| Formula | Space group | System | Functional | Result | lab value |
|---|---|---|---|---|---|
| In3BAs4 | R-3m, No. 166 | at a pressure of 6 GPa | DFT (PBEsol) | unit-cell edge length a 3.614 Å; cell length c 39.45 Å; density 7.311 g cm⁻³; average distance from each atom to its closest neighbor 2.592 Å; average distance from the As site to its first coordination shell 2.609 Å | - |
| Mg3HgZnS5 | R3m, No. 160 | - | SevenNet-0 (machine-learned potential) | GH 20.14 GPa; E_Hill 53.77 GPa; elastic constant C11 87.51 GPa; elastic constant C12 40.51 GPa; elastic constant C13 34.62 GPa; elastic constant C33 94.11 GPa | - |
| Pt3AgCu4 | Pmm2, No. 25 | under uniaxial strain of -3% in the [010] direction | r2SCAN+D3(BJ)-ATM | cell volume per atom 14 Å³ per atom | - |
| γ-InSe | R3m | - | HSE06+D3 | unit-cell edge length a 4.028 Å; cell length c 25.70 Å; density 5.347 g cm⁻³; average distance from each atom to its closest neighbor 2.640 Å; shortest center-to-vertex distance in the Se coordination polyhedron 2.639 Å; distance from selenium to the furthest atom in its first coordination sphere 2.640 Å | a = 4, c = 24.946 Å (γ-3R, single crystal), density = 5.59 g/cm³ (rhombohedral) |